Computed values

HSE06 on r2SCAN geometries predicts that an In atom (neighbours O at 2.05, 2.17, 2.18, 2.20, 2.32 and 2.60 Å; nearest metal Zn at 3.13 Å; 4.5 Å from the defect) at an O vacancy (charge +1; the missing O was bonded to 2 Ga and 1 Zn; nearest metals Ga at 1.8 Å, Ga at 1.8 Å, Zn at 2.2 Å, Ga at 3.2 Å and In at 3.4 Å) in amorphous InGaZnO₄ with a low mass density of 5.24 g cm⁻³ (remark: a learned potential made the glass; this form is never the stable one in HSE06) has a s contribution to the local spin moment in the PAW sphere of 0.003 electrons, an α minus β p-electron population in the atom's PAW sphere of 0.001 electrons and a d-projected spin population within the atomic PAW sphere of 0.001 electrons.